First-principles data

bcc Fe (Im-3m), (111) surface, 12.2 Å film / MEAM (force field) / surface energy 2.57 J/m² [observed: Fe (Im-3m): mean surface energy = 2 J/m²]
hexagonal sodium phosphide(0001) slab, 17.7-Å-thick slab / PBE / surface energy 0.32 J/m²